First-principles data

- amorphous In-Ga-Zn oxide (In:Ga:Zn = 2:2:1), O atom (bonded to 1 In, 2 Ga and 1 Zn; 3.29 Å from the defect) at interstitial H (charge -1; as H on metal; nearest metals Zn at 1.6 Å, In at 2.0 Å, In at 3.3 Å, Ga at 3.4 Å and In at 3.6 Å): LAK on r2SCAN geometries (remark: such values missed their lab check; a learned potential made the glass; usually not the lowest form at this charge; includes a lasting rearrangement of the glass) ¹⁷O C_Q 2.84 MHz
- 4H-SiC, Fᵢ–B_{Si} pair, minimum-energy configuration at every charge state: DFT-r2SCAN (remark: the pair may not be bound; not checked against measurements) ΔV_rel (q = -2, EF = EV) 3.4 Å³, V_rel (q = -2, EF = CBM) 2.7 Å³, strain derivative of the defect formation energy, dE_f/dε, for biaxial tension in the (001) plane, q = -2, EF at the VBM -14 meV/%, rate of change of the formation energy with uniaxial-stress tensile strain along [100], q = -2, Fermi energy at the valence band edge, lowest value over orientations -7 meV/%, max. dE_f/dε over orientations (uniaxial stress ∥ [100], tensile ε > 0, q = -2, EF = E_VBM) -5 meV/%
- Co in P63/mmc, randomly placed interstitial H atoms, 3.1 per 100 lattice sites, begun with parallel moments: LDA on PBEsol geometries N(EF) 0.84 states/(eV atom)
- reaction Co(CH3CH(CH2)NC(CH3)NCH(CH3)CH3)(iPr-amd)* → Co(iPr-amd)* + CH3CH(CH2)NC(CH3)NCH(CH3)CH3* on Co/Si-terminated CoSi(100), iPr-amd: N,N'-diisopropylacetamidinate: optB88-vdW//rev-vdW-DF2 (remark: this method puts whole depositions too far uphill) surface reaction energy ΔE, each adsorbate in its own cell -0.58 eV